Calculated properties

Q: What does r2SCAN+rVV10 give for an interstitial Co atom (Co_i) in 2H-MoTe2?
A: The Q_Bader(Co), q = 0 is -0.08 e and the Q_Bader(Co), q = -1 is -0.19 e.

Task: estimate the r2SCAN+rVV10 result for Co on the Ge site (Co_Ge) in ordered GeSe0.75S0.25 (space group P-1, No. 2) (an ordered alloy, on the 2i site with 1 S + 2 Se neighbours at a mean 2.53 Å) (remark: this charge state isn't settled).
Answer: Q_Bader(Co), q = -3 0.38 e